[r2SCAN+U] ZnUF6 [C2/m]: electrons per atom (filled shells, F 2p) = 5.5, band centre from the valence band top (filled shells, F 2p) = -4.99 eV
[r2SCAN with spin–orbit coupling] CaSbF5 [C2/c]: r2SCAN gap with the coupling = 4.84 eV